- A-type La₂O₃, N(O)–Zr(La) pair, S = 1/2 center of charge +3 and roughly C1 symmetry, on the O site coordinated by 4 La at 2.39 Å on average: PBEsol on HSE06 geometries net spin on all the La atoms 0.04 electrons, net spin on all the N atoms 0.60 electrons, net spin on all the O atoms 0.35 electrons, net spin on all the Zr atoms 0.00 electrons